Calculated properties

Crystal; Symmetry; Method; Result
In4Al2NP5; Pm; HSE06; theoretical E_gap 0.44 eV
Ge1 K4 P4 Si1; I222; PBEsol; CBM effective mass 0.96 m_0